transition-state theory on optB88-vdW//r²SCAN+rVV10 run on clean Pt(111), HfCl4 adsorbed on a full inhibitor layer of 3-hexyne (bound by hexyne → C6H9* + ½ H2; 3.0 per nm²), less one molecule per cell,, cell footprint 1.67 nm² (remark: not checked against measurements; with estimated vibrations) finished: activation energy for molecular desorption from the Arrhenius equation at 250 °C = 1.14 eV, log10 of the rate constant for non-dissociative desorption in s⁻¹ at 150 °C = 3.5, log10 of the rate constant for non-dissociative desorption in s⁻¹ at 250 °C = 6.1, log10 of the rate constant for non-dissociative desorption in s⁻¹ at 350 °C = 7.9
transition-state theory on r²SCAN+rVV10 run on TiN(111) terminated by a full O overlayer where the next N plane would sit, with one H per three O, tetrakis(dimethylamido)zirconium adsorbed, cell footprint 0.93 nm² (remark: not checked against measurements; a lower, reacted state exists) finished: activation energy for molecular desorption from the Arrhenius equation at 250 °C = 0.57 eV, log10(ν_des / s⁻¹) for desorption of the intact molecule at 250 °C = 18.4, log10 of the rate constant for non-dissociative desorption in s⁻¹ at 150 °C = 11.6, log10 of the rate constant for non-dissociative desorption in s⁻¹ at 250 °C = 12.9
transition-state theory on rev-vdW-DF2//r²SCAN+rVV10 run on W native oxide, modeled as a-WO3 with 4.1 OH/nm², tetrakis(dimethylamido)hafnium adsorbed on a full inhibitor layer of acetic acid (bound by AcOH + OH* → C2H3O2* + H2O; 3.4 per nm²), less one molecule per cell,, cell footprint 1.46 nm² (remark: not checked against measurements; one patch of a glass that a learned potential made; with estimated vibrations) finished: activation energy for molecular desorption from the Arrhenius equation at 250 °C = 1.18 eV, log10 of the rate constant for non-dissociative desorption in s⁻¹ at 150 °C = 8.4, log10 of the rate constant for non-dissociative desorption in s⁻¹ at 250 °C = 11.1, log10 of the rate constant for non-dissociative desorption in s⁻¹ at 350 °C = 12.9
transition-state theory on HSE06-D3(BJ)//r²SCAN+rVV10 run on aminated monoclinic HfO2(001) with 3.8 × 10¹⁴ cm⁻² bridging NH2 and 3.8 × 10¹⁴ cm⁻² bridging OH, (dimethylamino)trimethylsilane adsorbed, cell footprint 1.06 nm² (remark: not checked against measurements; the slab has a lower form) finished: activation energy for molecular desorption from the Arrhenius equation at 250 °C = 0.75 eV, log10 of the rate constant for non-dissociative desorption in s⁻¹ at 150 °C = 8.5, log10 of the rate constant for non-dissociative desorption in s⁻¹ at 250 °C = 10.2, log10 of the rate constant for non-dissociative desorption in s⁻¹ at 350 °C = 11.3, log10 of the rate constant for non-dissociative desorption in s⁻¹ at 450 °C = 12.2